Computed values

KScS2 in #194
functional: WC
effective mass of electrons: 0.71 m_0

GaAlN2 in #12
functional: DFT (PBEsol)
volume: 8.9 Å³ per atom

Pb3CdSe4 in #38, at 3 GPa
functional: GW (G₀W₀@HSE06)
threshold energy for strong absorption (10 per micrometer): 1.932 eV
optical reflectance for 589 nm light: 47.62 %
index of refraction at 589 nm: 5.280
index of refraction at 193 nm: 1.189
imaginary part of the refractive index at 193 nm: 2.010

Ag3Sn5 in Cm
functional: DFT (r2SCAN)
ρ_calc: 7.910 g/cm³
mean nearest-neighbour distance: 2.897 Å
unit-cell parameter a: 17.99 Å
lattice parameter b: 3.287 Å
c: 6.515 Å
conventional-cell β: 91.20 °

C14H12O8S4 in P-1, +3.6% uniaxial strain along [100], other dimensions held
functional: r2SCAN+D3(BJ)
calculated VBM–CBM gap: 1.02 eV

C6H12N2S4 in P-1
functional: HSE06+D3(BJ)
calculated smallest direct gap: 1.428 eV

InAlWO6 in P-31c
functional: hybrid DFT (HSE06)
calculated VBM–CBM gap: 4.01 eV

Mg2Zn3S2Se3 in #44
functional: hybrid DFT (HSE06)
unit-cell parameter a: 4.010 Å
lattice parameter b: 4.020 Å
c: 28.54 Å
ρ_calc: 3.941 g/cm³
mean nearest-neighbour distance: 2.447 Å
d_min(Mg–first shell): 2.453 Å

FeP3O7 in #20
functional: DFT (PBEsol)
remark: not the ground state; doubtful
volume: 10.0 Å³ per atom

Pb5HgSe6 in #12
functional: DFT (PBEsol)
enthalpy of formation: -0.45 eV atom⁻¹

Co5Al7 in #38
functional: hybrid DFT (HSE06)
electronic density of states near the Fermi level (within about 0.4 eV): 0.266 states/eV per atom
spin polarization near the Fermi level: -9.96 %
highest spin magnetic moment among all atomic sites: 1.896 μB

LaMn2 in #227, on the lattice of LaAl2
functional: SevenNet-l3i5 (machine-learned potential)
G_H: 3.49 GPa
polycrystalline Young's modulus (Hill): 10.08 GPa
C11: 32.03 GPa
C12: 30.31 GPa
C44: 7.96 GPa
ν (Hill average): 0.446

BaSrAu2Si2 in #187
functional: PET-OMAD-S (machine-learned potential)
volume: 24.8 Å³ per atom

Ti2Rh4Ni2B in #139, +2% uniaxial strain along [110]
functional: DFT (r2SCAN)
mean transverse normal strain: -0.664 %

HgBrI in #36
functional: SG4
threshold energy for strong absorption (10 per micrometer): 2.954 eV
optical reflectance for 589 nm light: 17.25 %
index of refraction at 589 nm: 2.421
imaginary part of the refractive index at 589 nm: 0.000
index of refraction at 193 nm: 1.567
imaginary part of the refractive index at 193 nm: 1.732

Ca2Ir3As4 in #99, +1.5% uniaxial strain along [001], other dimensions held
functional: DFT (r2SCAN)
mean nearest-neighbour distance: 2.602 Å
d_min(As–first shell): 2.394 Å
longest As–X distance (X = first-shell neighbor): 2.536 Å

Co5Pt4Ni in Pmmm
functional: DFT (LDA)
volume: 12.1 Å³ per atom

IrNiFe2Ag3 in Cm
functional: hybrid DFT (HSE06)
calculated VBM–CBM gap: 0.00 eV

Pt6NiBi in #123
functional: DFT (LDA)
remark: doubtful: it includes the strain energy of another functional's geometry
enthalpy of formation: 0.05 eV atom⁻¹

Ba2ScBiPb2O9 in Cmmm
functional: DFT (r2SCAN)
median optical transition energy: 5.602 eV

Cu2BiMnSe4 in #121
functional: MACE-MPA-0 (machine-learned potential)
bulk modulus B_0: 44 GPa

MnFeCo4Ga2 in R3m, +1.2% biaxial strain in the (11-20) plane
functional: DFT (PBEsol)
out-of-plane strain ε_⊥ for the (11-20) orientation: -0.823 %

Fe2Pd7 in Fmmm, spins alternating (110) planes
functional: DFT (PBEsol)
volume: 14.0 Å³ per atom

PbTi2SiO6 in Fm-3m, at 8 GPa
functional: DFT (LDA)
reciprocal of the direction-averaged inverse hole effective mass: 0.377 m_0

Y3ScGa2Se6 in #8, +1.6% biaxial strain in the (100) plane
functional: DFT (r2SCAN)
volume: 24.8 Å³ per atom

SrAgAl3Ga3 in #99, -1.5% biaxial strain in the (100) plane, other dimensions held
functional: hybrid DFT (HSE06)
electronic density of states near the Fermi level (within about 0.2 eV): 0.237 states/eV per atom
elastic strain energy: 4.559 meV/atom
mean in-plane normal stress in the tension-positive convention: -2.473 GPa

VPt4Si5 in #156, +1.6% biaxial strain in the (0001) plane
functional: DFT (r2SCAN)
electronic density of states near the Fermi level (within about 0.2 eV): 0.328 states/eV per atom
elastic strain energy: 7.839 meV/atom
mean in-plane normal stress in the tension-positive convention: 4.853 GPa

MoSn2S2Se4 in #12
functional: hybrid DFT (HSE06)
remark: doubtful: it includes the strain energy of another functional's geometry
enthalpy of formation: -0.37 eV atom⁻¹

InGaO3 II, +2.25% shear strain between [11-20] and [0001]
functional: HLE17
calculated smallest direct gap: 2.564 eV
experimental value: unstrained InGaO3 (β-Ga2O3 type, C2/m): band gap = 3.3 eV (approximate)

Pb7S3Se3Te in #160
functional: DFT (PBEsol)
enthalpy of formation: -0.51 eV atom⁻¹

Mg4Zn3O7 in R-3m, -2% biaxial strain in the (0001) plane
functional: MACE-MPA-0+D3(BJ) (machine-learned potential)
volume: 9.3 Å³ per atom

Fr2PtH4 in #139
functional: hybrid DFT (HSE06)
volume: 25.9 Å³ per atom